{"compound": "diffusion of the Si self-interstitial along the coincidence interface of B20 CoSi(001) with Ta-terminated WC-type TaN(0001)", "system": "coincidence-site match of 8:21 surface cells, θ = 0°, TaN strain -0.5%, -1.5%", "method": "r²SCAN", "remark": "this method missed its lab check; an idealized interface; the host has moments that may be an artifact; not relaxed in its magnetic state; the defect's lowest form includes an antisite, and might come apart; the interface was relaxed in a higher electronic state", "segregation energy from the same defect in bulk CoSi (negative if bound) [eV]": -4.39}
{"compound": "diffusion of the Co self-interstitial along the coincidence interface of B20 CoSi(001) with two sheets of graphene", "system": "matched at 4:15 surface cells, rotated by 15°, graphene strained by 0.8% and -3%", "method": "RPBE+D4", "remark": "the same calculation in r2SCAN missed its lab check; an idealized interface; its dispersion energy is unsure; not relaxed in its magnetic state; the interface was relaxed in a higher electronic state", "segregation energy from the same defect in bulk CoSi (negative if bound) [eV]": -4.35}
{"compound": "diffusion of the Co vacancy along the coincidence interface of B20 CoSi(001) with N-terminated TiN(111)", "system": "coincidence-site match of 6:15 surface cells, θ = 0°, TiN strain 1.5%, -2.4%", "method": "RPBE", "remark": "the same calculation in r2SCAN missed its lab check; an idealized interface; not relaxed in its magnetic state; the interface was relaxed in a higher electronic state", "segregation energy from the same defect in bulk CoSi (negative if bound) [eV]": -0.75}